DFT results

PBEsol+DMFT gives B1 TiC (+0.75% uniaxial strain along [001]) a largest lasting moment of a d shell in the paramagnet of 0.035 μB, a largest instantaneous moment of a d shell of 1.485 μB and a mass enhancement of the quasiparticles of 1.038.
PBEsol+DMFT predicts that cubic VMnAl₂ in F4̄3m has a largest lasting moment of a d shell in the paramagnet of 0.107 μB and a largest instantaneous moment of a d shell of 1.964 μB.
PBEsol+DMFT predicts that monoclinic MgNbVO₂F₈ in Cm (+2.4% uniaxial strain along [100]) has a largest lasting moment of a d shell in the paramagnet of 0.000 μB and a largest instantaneous moment of a d shell of 1.373 μB.
PBEsol+DMFT gives hexagonal TiS in P6̄m2 a largest lasting moment of a d shell in the paramagnet of 0.033 μB, a largest instantaneous moment of a d shell of 1.580 μB and a mass enhancement of the quasiparticles of 1.195.